DFT results

Cu2GeSTe2 (space group Cm) by PBEsol+D3(BJ) => density of states within about 0.4 eV of the Fermi level 0.312 states/eV per atom
WAuSe4 (tungsten gold selenide) (space group P2/m), with the lattice vectors of CrAuSe4 by HSE06 hybrid DFT => density of states within about 0.4 eV of the Fermi level 0.333 states/eV per atom
RbTaF3 (rubidium tantalum fluoride) (space group Pm-3m) by r2SCAN+D3(BJ) (remark: doubtful: a missing or small moment may come from starting with too little spin, or none) => density of states within about 0.4 eV of the Fermi level 0.922 states/eV per atom
CrAu5 intermetallic (space group Cmmm), -2.25% (001) biaxial strain by GGA-PBEsol => density of states within about 0.4 eV of the Fermi level 0.426 states/eV per atom, highest zone-centre vibration of the computed cell 199.3 cm⁻¹, largest spin moment on one atom 3.635 μB, energy relative to the unstrained cell 6.490 meV/atom, mean in-plane stress, positive in tension -2.965 GPa